Calculated properties

F6NaRh (R-3, no. 148) ((0001) biaxial strain, ε = +1%) was studied in DFT (r2SCAN), where its net spin moment equals 0.25 μB per atom. Within DFT (r2SCAN), CuF2O3W (P21/m, no. 11) (pressure: 16 GPa) is found to have a net spin moment of 0.14 μB per atom.